| formula | space group | system | theory | remark | result |
|---|---|---|---|---|---|
| quartz-type germania | - | N-Y pair (N$_{\mathrm{O}}$–Y$_{\mathrm{Ge}}$), charge +1, spin 1/2, about C1 symmetry, nucleus: O with 2 Ge at 1.75 Å, 2.81 Å from the atom with the most spin | r2SCAN on HSE06 geometries | a lower, rearranged state exists | ¹⁷O quadrupole coupling constant -8.79 MHz; site spin magnetisation (Voronoi-cell integration) 0.015 electrons |
| beta-Ga$_2$O$_3$ (010) (clean surface) | - | F atom (in F5W; bonded to W, and to Ga of the surface; F-W 2.28 Å, F-surface Ga 1.84 Å) of reacted WF6 (split into F5W (on Ga and O) and F (on Ga)), θ = 0.73 nm⁻² | r2SCAN+rVV10 | the surface is metastable, as it has a lower form; other products may be lower | vertical distance above the highest heavy atom of the adsorbate-free surface 1.6 Å |
| Si(110), with one H on each top Si atom | - | reaction Si-H* + Si2Cl6 → Si-Si(SiCl3)Cl2* + HCl (ligand exchange on a hydrogen-ended surface; SiCl3 = trichlorosilyl), 1.25 nm² cell | HSE06-D3(BJ)//r2SCAN+rVV10 | not checked against measurements | E$_a$ (from the adsorbed state) 2.49 eV; transition-state energy relative to the separated reactants 1.94 eV; reverse barrier from the adsorbed products 1.74 eV; overall activation energy (maximum energy increase from any state to any later state, including desorption) 2.49 eV |
| vacant Si site on the Si-terminated (101) facet of WSi$_2$ in the C11b structure | - | unreconstructed, termination with the lowest surface energy | PBEsol + transition-state theory with r2SCAN vibrations | the same calculation in r2SCAN missed its lab check on pure metals' adatoms; this ideal face wouldn't be stable in equilibrium | log10 D$_{defect}$ (cm²/s) at 300 °C, ⊥ [010] -14.6 |
| GaSb (gallium antimonide) | F$\bar{4}$3m | Ga recoil, E$_{recoil}$ = 7.57 eV, single run, T = 0 K, N = 144 atoms, CN = 4 (Sb), PKA direction [0.27 -0.77 1], 48° off the PKA→Sb bond vector, impact parameter b = 1.1 Å to Ga 4.2 Å ahead | PBEsol on r2SCAN geometries | not checked against measurements | maximum potential energy along the trajectory relative to the perfect crystal 5.45 eV |
| cleavage of hydrogen from surface-bound CH$_2$C(O)CHCCH, with CH$_2$C(O)CHCC and H both staying adsorbed, on NiAl(100) terminated by aluminum | - | - | harmonic transition-state theory on optB88-vdW//rev-vdW-DF2 | the same calculation in rev-vdW-DF2 missed its lab check on barriers | log10 of the forward rate constant in s⁻¹ at 200 °C 0.7; log10 of the forward rate constant in s⁻¹ at 300 °C 2.9; log10 of the forward rate constant in s⁻¹ at 400 °C 4.5; log10(k$_{rev}$/s⁻¹) at 300 °C, per site at unit coverages 4.8 |
| antiferrodistortive STO | - | H at an interstitial site (H$_{\mathrm{i}}$), charge +1, C1 but nearly C2v symmetry, local vibrational mode: the 2nd highest of 2, a bend or wag of H across its bond to O | r²SCAN | the perfect host has unstable modes in r2SCAN | fraction of the mode's kinetic energy localized on the defect's H atom 0.97; angle between the c axis and the displacement of the defect H atom 3 ° |
| V_O near the Al$_2$O$_3$/4H-SiC(0001) interface | - | 0.8 Å into the a-Al$_2$O$_3$ from interface 1, (0001) Si face of 4H-SiC in contact with Al$_2$O$_3$ | TASK | one site in one model; one charge is only metastable; includes a wider rearrangement of the stack; the same calculation in HSE06 missed its lab check | trap energy E$_T$ − E$_V$ for the 0/-1 transition, with E$_V$ of 4H-SiC 5.12 eV |
| initially bare Cu(110), then modified (added S: 1.4 per nm²) | - | recoil ejection of S from the surface, kick along the outward normal to the S atom, which has 5 S-Cu bonds to the surface and is outermost, 0.72 nm² cell at 0 K | PBEsol on r2SCAN geometries | the same calculation in r2SCAN missed its lab check on differences between elements' cohesive energies | ΔE for removal of neutral S to infinity (all atoms frozen) 5.65 eV |
| gas-phase ligand exchange Ru(acac)2(CO)2 + Al(CH3)3 → Ru(acac)(CH3)(CO)2 + Al(acac)(CH3)2 | - | acac: acetylacetonate | ωB97X-D3(BJ) | - | length of the first reactant's ruthenium–oxygen bond undergoing reaction 2.05 Å; Mayer bond order of the reacting Ru-O bond in the first reactant 0.96; Hirshfeld partial charge on the Ru atom of the first reactant 0.45 e; Al–C bond length (reacting bond, second reactant) 1.96 Å; Mayer bond order of the reacting Al-C bond in the second reactant 1.05; Hirshfeld charge of the aluminum atom in the second reactant 0.59 e |
| sublimation Ga2(C2H6NO)2(Et)4(s) → Ga2(C2H6NO)2(Et)4(g) (C2H6NO has SMILES NCC[O-]) | - | molecular crystal, space group P21/c, Z = 2 in the primitive cell, hypothetical structure based on the Al analogue | r2SCAN-D4//rev-vdW-DF2 | the same calculation in rev-vdW-DF2 missed its lab check on differences between like compounds; the molecule's bonding changes as it leaves the crystal | sublimation energy at 0 K without ZPE 122.0 kJ/mol; enthalpy of sublimation at 298 K 117.8 kJ/mol; D4 contribution to ΔE$_{sub}$ (static) 72.9 kJ/mol |
| a Si dangling bond (backed by two O and one Si) near the interface of SiO2 on Si(111) | - | 1.4 Å into the amorphous SiO2 from interface 1, total charge 0, reaction: Si-H + H′2 → Si-H′ + HH′ | r²SCAN | one path at one site in one model; only H's modes are counted; the same calculation in HSE06 missed its lab check | ZPE correction to E$_a$,fwd with ordinary hydrogen (protium) -0.025 eV; ZPE correction to E$_a$,fwd with D in place of H -0.018 eV; ZPE(transition state) − ZPE(final state) for hydrogen -0.027 eV; zero-point vibrational energy correction to the reverse activation barrier, deuterium isotope -0.019 eV; ZPE(final state) − ZPE(initial state), H isotope 0.002 eV; difference in zero-point energy between products and reactants, with deuterium 0.001 eV |
| first intermediate in the aqueous cleavage of the Si-C bond of SiF3-CH2F (a cluster model of a low-k film, as made or after a plasma) by acid hydrolysis with H3O⁺ | - | 3 further explicit waters, etchant at 1 mol/L, associative path; at this point: adduct | B3LYP-D4/C-PCM | - | Si-C bond distance (bond to the leaving group) 1.884 Å; new Si–O bond length 1.903 Å; angle subtended at the central atom by the added group and the leaving group 94 ° |
| fluorinated Y$_2$O$_3$(111) surface of the bixbyite phase at a F coverage of 3.1 nm⁻² | - | ligand transfer F* + SiHCl(CH3)2 → Cl* + SiHF(CH3)2, which hands Cl to a top Y atom (originally bonded to 3 O and 3 F), in-plane supercell area: 1.94 nm2 | ωB97M-V//r2SCAN+rVV10 | not checked against measurements | energy change of reaction, separated reactants to products after desorption -0.40 eV; reaction energy with products still adsorbed, relative to the separated reactants -1.24 eV; desorption energy of the volatile product 0.83 eV |
| In-Ga-Zn oxide (amorphous, 1:4:1 metal atomic ratio) | - | O atom (bonded to 1 In and 2 Ga; 2.63 Å from the defect) at an O vacancy holding one H (charge -1; as H on metal; the missing O was bonded to 1 In, 1 Ga and 1 Zn; nearest metals Ga at 1.5 Å, In at 1.8 Å, Zn at 2.3 Å, In at 3.4 Å and Ga at 3.6 Å) | r²SCAN | not checked against measurements; a learned potential made the glass; metals trap two of the electrons, and in HSE06 such forms are almost never as stable as charge +1; without the cell's charged background, about 0.2 eV higher per unit of positive charge; with the core hole its sign may differ | initial-state contribution to the O 1s binding energy shift from the average over O atoms in the defect-free film -0.46 eV; initial-state contribution to the O 1s binding energy shift, referenced to the same atom with no defect present -0.22 eV |
| zinc-blende GaAs | F-43m | interstitial Co, charge +1, spin 1, about Td symmetry, nucleus: Co with 4 Ga at 2.57 Å and 6 As at 2.83 Å, part of the defect and with the most spin | DD-PBE0 on HSE06 geometries | transition-metal guests' couplings missed their lab check; the orbital term is left out, and may be large | isotropic hyperfine coupling constant of ⁵⁹Co -119 MHz; anisotropic ⁵⁹Co hyperfine parameter b (A∥ = a + 2b) 0.00 MHz |
| reaction Ti(N(CH3)2)3Cp(g) + 2 SiH3N(CH3)2(g) → TiSi2(s) + CpH(g) + 5 CH3NCH2(g) + 5 H2(g) | - | - | optB88-vdW//rev-vdW-DF2 | this method missed its lab check, putting depositions too far uphill | electronic energy change of the reaction, ΔE 7.33 eV; thermodynamic driving force as ΔG of reaction at 200 °C, each gas at 1 bar 1.18 eV; thermodynamic driving force as ΔG of reaction at 300 °C, each gas at 1 bar 0.10 eV; thermodynamic driving force as ΔG of reaction at 400 °C, each gas at 1 bar -0.98 eV |
| ZnO (hexagonal, P63mc) with 2.78% Ge occupancy on the Zn site (1.2×10²¹ cm⁻³) | - | neutral dopant in a 3m configuration, repeated periodically, cell clamped at the dopant-free r2SCAN lattice, SO coupling ignored | HSE06 on r2SCAN geometries | this method missed its lab check; another form is close in energy, and other methods may prefer it | optical band gap widening of the undoped host with the same number of electrons in the rigid-band model 1.887 eV; electron optical mass (pristine host, rigid-band model, same carrier concentration) 0.533 mₑ; bare plasma energy for the same number of electrons in the rigid bands of the undoped host 2.47 eV |
| cubic aluminum phosphide | - | Mn at an interstitial site (Mn$_{\mathrm{i}}$) | r2SCAN with HSE06 band edges | a lower state may be missing; such peaks were too low in GaN | photoluminescence peak energy for radiative recombination of a valence-band hole with the defect in charge state +1 1.18 eV |
| amorphous In-Ga-Zn oxide (In:Ga:Zn = 2:3:1) | - | O atom (bonded to 2 Ga and 1 Zn; 2.74 Å from the defect) at an O vacancy holding one H (charge -1; as H on metal; the missing O was bonded to 3 In; nearest metals In at 1.8 Å, In at 2.3 Å, In at 2.5 Å, Zn at 2.9 Å and Ga at 3.0 Å) | r²SCAN | not checked against measurements; a learned potential made the glass; metals trap two of the electrons, and in HSE06 such forms are almost never as stable as charge +1; without the cell's charged background, about 0.2 eV higher per unit of positive charge; with the core hole its sign may differ | initial-state contribution to the O 1s binding energy shift from the average over O atoms in the defect-free film -0.78 eV; initial-state contribution to the O 1s binding energy shift, referenced to the same atom with no defect present -0.26 eV |
| yttrium aluminum garnet (YAG) | - | Ag substitutional on Y (Ag$_{\mathrm{Y}}$), Δμ$_i$ = 0 for all elements, relative to the elemental phases | rev-vdW-DF2 with HSE06 band edges | not checked against measurements | formation energy with the Fermi level at midgap 9.75 eV; ground-state defect charge for E$_F$ − E$_V$ = E$_g$/2 -2 e |
| α-aluminum oxide | - | Y-vacancy pair (Y$_{\mathrm{Al}}$–V$_{\mathrm{Al}}$), charge 0, spin 1/2, about C1 symmetry, nucleus: O with 4 Al at 1.84 to 2.01 Å, 2.51 Å from the atom with the most spin | PBEsol on HSE06 geometries | a lower, rearranged state exists | isotropic ¹⁷O HFCC -9.03 MHz; A$_{dip}$(¹⁷O) (A∥ = A$_{iso}$ + 2A_dip) -18.2 MHz; ¹⁷O quadrupole coupling constant 0.86 MHz; site spin magnetisation (Voronoi-cell integration) 0.111 electrons |
| amorphous In-Ga-Zn oxide (In:Ga:Zn = 5:1:6) | - | O atom (bonded to 4 In; to 3 In without the defect; 3.04 Å from the defect) at an O vacancy (charge 0; the missing O was bonded to 3 In; nearest metals In at 1.5 Å, In at 2.2 Å, In at 2.6 Å, In at 3.5 Å and Zn at 3.5 Å) | r²SCAN | not checked against measurements; a learned potential made the glass; includes a lasting rearrangement of the glass; with the core hole its sign may differ | initial-state contribution to the O 1s binding energy shift from the average over O atoms in the defect-free film -0.23 eV; initial-state contribution to the O 1s binding energy shift, referenced to the same atom with no defect present 0.41 eV |
| bare CoSi2(111), ending in a Si-Co-Si trilayer | - | ordered monolayer of the phosphonic acid C4H11O3P (R-PO(OH)2 → RPO3H* + ½ H2, R = butyl), areal density 4.1 nm⁻², 2-molecule supercell | rev-vdW-DF2 | this kind of calculation missed its lab check; such changes were mostly too negative; a packing that reacted further is lower, so the layer may not last | WF shift vs. uncoated substrate -1.88 eV |
| a-HfO$_2$ on a-InGa$_3$Zn$_2$O$_8$ | - | interstitial H (charge +1; 5.7 Å into the amorphous HfO2 from the interface; nearest its centre are H at 0.0 Å, O at 1.0 Å and O at 1.8 Å) in a stack | PBEsol on HSE06 geometries | atoms' shifts narrowly missed their lab check; one small model of the interface; includes a wider rearrangement of the stack | defect-induced initial-state O 1s core-level shift for one atom 2.6 Å from the defect center 0.15 eV; defect-induced initial-state Hf 4f core-level shift for one atom 2.7 Å from the defect center 0.28 eV; defect-induced initial-state O 1s core-level shift for one atom 2.7 Å from the defect center 0.31 eV; defect-induced initial-state O 1s core-level shift for one atom 3.1 Å from the defect center 0.19 eV; defect-induced initial-state Hf 4f core-level shift for one atom 3.1 Å from the defect center 0.13 eV; defect-induced initial-state Hf 4f core-level shift for one atom 3.2 Å from the defect center 0.17 eV |
| bare Ag(111) | - | ordered monolayer of the carboxylic acid C7H5F9O2 (R-COOH → RCOO* + ½ H2, R = 1H,1H,2H,2H-perfluorohexyl) | r2SCAN+rVV10 on rev-vdW-DF2 geometries | not checked against measurements; a small difference, which magnifies errors | energy change per molecule added on taking the packing density from 2.32 to 2.78 per nm² (negative if energy is released) -0.5 eV; energy change per molecule added on taking the packing density from 2.78 to 3.47 per nm² (negative if energy is released) -1.3 eV |
| clean (10$\bar{1}$0) surface of AlN | - | reaction N2H4 → NHNH2* + H* (dissociative adsorption), 0.93 nm² simulation cell | r2SCAN+rVV10 | - | transition-state Bader charge of the reacting Al atom 2.49 e; transition-state Bader charge of the reacting H atom 0.49 e |
| an adlayer of SiF on Si/Ti-terminated Ti5Si3(0001) | - | 1.44 nm² cell | rev-vdW-DF2 | - | eΦ at an adsorbate coverage of 14.6 per nm² 7.10 eV; mean net charge per adsorbate from Bader analysis, coverage 14.6 per nm² -0.20 e |
| Ta at the Rh Σ3 (111)[1$\bar{1}$0] symmetric tilt GB (fcc) | - | solute coverage of one atom per 0.75 nm² | r²SCAN | only its sign was checked against measurements; the host has moments that may be an artifact | Rice-Wang strengthening energy per solute atom (positive = strengthening, negative = embrittling), solute in its most stable site on either fracture surface -0.33 eV; change in work of separation per area, solute in the most favourable surface site on either side of the fracture -0.07 J m-2 |
| amorphous gallium zinc oxide with an atomic Ga:Zn ratio of 1:5 | - | O atom (neighbours Zn at 1.93 Å (which has 4 O), Zn at 1.97 Å (4 O), Zn at 2.02 Å (4 O), Zn at 2.05 Å (4 O)), no defects, quench #2, broadening = 1 eV, energy calibrated to expt. ZnO peak | LAK with a full core hole on r2SCAN geometries | such values missed their lab check; a learned potential made the glass | X-ray absorption onset E$_{onset}$ at the O K edge (0.25 Mb criterion) 532.22 eV; O K-edge absorption centroid position in the 528–548 eV window 538.26 eV; position of the 1st of 2 absorption peaks at the O K edge 535.0 eV; energy position of oxygen K-edge XANES peak 2 of 2 544.1 eV |
| a single O adatom on Zr(0001) | - | - | PBEsol | - | shortest adatom–Zr bond length at the global-minimum site 2.06 Å; adsorption height at the most stable site, measured from the clean surface's topmost atom 1.08 Å; adatom spin moment magnitude (Hirshfeld) at the preferred adsorption site 0.00 μB; ΔE(hcp − fcc) 0.342 eV |
| HfC (hafnium carbide) | Fm$\bar{3}$m | In substitutional on C (In$_{\mathrm{C}}$), chemical-potential range limited by precipitation of the pure elements or by vacancies forming spontaneously, without other compounds as competing phases | optB86b-vdW on r2SCAN geometries | not checked against measurements | heat of solution of bulk indium at the Hf-rich limit 5.12 eV; heat of solution of bulk indium at the C-rich limit 6.53 eV |